Calculated properties

## HfNb<sub>2</sub>VC<sub>4</sub> (P4/mmm)
TM results
mean atomic volume: 10.9 Å³/atom

## Cs<sub>3</sub>NaMoWO<sub>8</sub> (P3m1), -0.5% biaxial strain in the (0001) plane
RS-DDH results
computed lowest direct band-gap energy E<sub>dir</sub>: 7.932 eV

## ScCuTe<sub>2</sub> (R3m)
r2SCAN meta-GGA results
computed band gap: 0.24 eV

## Sc4La (I4/m)
vdW-DF-C09 results
mean atomic volume: 25.5 Å³/atom